Crystal & Space group & System & Functional & Remark & Surface energy γ [J m-2] \\
\hline
caesium tungstate (Cs2WO4) & C2, #5 & (001) surface plane & r2SCAN+rVV10 & - & 0.39 \\
chalcopyrite BeSiN2 & I-42d & (110) surface & r2SCAN+rVV10 & - & 2.96 \\
MnB31N32 & P-43m, #215 & (110) surface plane & r²SCAN & - & 2.46 \\
Th5Ba2S7 & I4/mmm, #139 & (001) surface plane & r2SCAN+rVV10 & - & 0.42 \\
LiTiTa3N5 & Pmm2 & (011) surface & r²SCAN & - & 2.25 \\
Ti2ScCuN4 & P-3m1, #164 & (01-11) surface plane & r²SCAN & - & 1.66 \\
Ga5IrHf & P4/mmm, #123 & (101) surface plane & r²SCAN & - & 1.07 \\
MoWZr & Imma, #74 & (301) surface plane & GGA-PBEsol & - & 3.18 \\
MgLi6Te4 & P-4m2, #115 & (101) surface plane & r²SCAN & may be polar & 0.38 \\
Mn13Ge2I24 & P-3 & (01-11) surface & r2SCAN+U+rVV10 & perhaps lowered by a distortion & 0.20 \\
Ga2Ni3Ge & P-6m2, #187 & (30-31) surface plane, nonmagnetic calculation & r²SCAN & - & 1.69 \\
Ga2Ta2C & P63/mmc, #194 & (10-12) surface plane & r2SCAN+rVV10 & - & 2.24 \\
ZrPtPb & F-43m & (100) surface & r2SCAN+rVV10 & may be polar & 2.07 \\
Cs2SH2Se & P42/m, #84 & (112) surface plane & r2SCAN+rVV10 & - & 0.26 \\
CuNa15Si16O16N16 & P1, #1 & (010) surface plane & r²SCAN & - & 0.47 \\
Ir3Fe13 & P4/mmm, #123 & (201) surface plane & r²SCAN & - & 2.67 \\
strontium metatantalate (SrTa2O6) & Pbcn, #60 & (311) surface plane & r²SCAN & - & 0.98 \\
Rh3ErSi2 & Imma, #74 & (010) surface plane & r²SCAN & - & 2.07 \\
Mg3Nd6GeSe14 & P3, #143 & (20-21) surface plane & r²SCAN & - & 0.60 \\
SnZrK2Te4 & P2/c, #13 & (010) surface plane & r2SCAN+rVV10 & - & 0.36 \\
Sn2HgNa2F12 & R-3, #148 & (01-12) surface plane & r2SCAN+rVV10 & - & 0.39 \\
ReErHoB6 & Pbam, #55 & (120) surface plane & r2SCAN+rVV10 & - & 3.08 \\
RuTaSi & Pnma, #62 & (013) surface plane & r²SCAN & - & 2.63 \\
K4SiSe2S2 & P21212 & (111) surface & r2SCAN+rVV10 & - & 0.33 \\
CaSr2F6 & P3112, #151 & (2-1-11) surface plane & r2SCAN+rVV10 & - & 0.54 \\
dirubidium molybdate (Rb2MoO4) & Pnma, #62 & (001) surface plane & GGA-PBEsol & - & 0.23 \\
VTi3LaN5 & Pmmn, #59 & (001) surface plane & r²SCAN & - & 0.90 \\
IrZrAs & P63mc, #186 & (0001) surface plane & r²SCAN & - & 1.48 \\
TiTe4 & P4/mcc, #124 & (111) surface plane & r2SCAN+rVV10 & - & 0.38 \\
NbRb3O4 & P213, #198 & (111) surface plane & r²SCAN & may be polar & 0.34 \\
LaIn3 & Pm-3m & (110) surface & r²SCAN & - & 0.86 \\
zinc tungsten oxide (ZnWO4) & P-43m, #215 & (100) surface plane & r²SCAN & - & 0.68 \\